With HSE, we obtain for C_i near the SiO₂/4H-SiC(112̄0) interface (in amorphous SiO₂, 4.7 Å from interface 1, coordinated by 2 O and 1 Si in charge state +2 and by 1 O and 2 Si in charge state -2) (remark: one site in one model; shallow levels aren't counted; includes a wider rearrangement of the stack) a stable charge with the Fermi level at the VBM of 4H-SiC of 2 e and a stable charge with the Fermi level at the CBM of 4H-SiC of -1 e.